Computed values

When HSe [P41212] is calculated with LDA, the atomic volume is 16.0 A^3/atom.
We ran PBEsol on Ge3Si3N8 [R3] (-1.5% biaxial strain in the (0001) plane) and found that its (0001) out-of-plane strain is 0.772 %.